{"compound": "SrCuZnGe2", "space_group": "I-4m2, tetragonal", "method": "r2SCAN", "NN Cu–Ge separation [Å]": 2.53, "NN Zn–Ge separation [Å]": 2.53, "NN Sr–Ge separation [Å]": 3.27}